Calculated properties

YZr₂Zn (Immm) was studied in DFT (r2SCAN), where its product of resistivity and electron mean free path along the least favourable axis equals 25.7 ×10⁻¹⁶ Ω m².
LaPdCuIn (R3m) was studied in DFT (r2SCAN), where its E_form equals -0.55 eV/atom.
Within DFT (r2SCAN), YCo₂SiP (I4mm) is found to have a per-atom electron population of the occupied P(3p) states of 3.7 and a normalized first moment of the occupied P 3p projected density of states about EF of -4.91 eV.
Within r2SCAN+rVV10, La4AsTe2Se (P2/m) is found to have an average atomic basin volume of lanthanum from Bader analysis of 24.1 Å^3, an average atomic basin volume of arsenic from Bader analysis of 35.2 Å^3, an average atomic basin volume of tellurium from Bader analysis of 42.4 Å^3 and an average atomic basin volume of selenium from Bader analysis of 33.5 Å^3.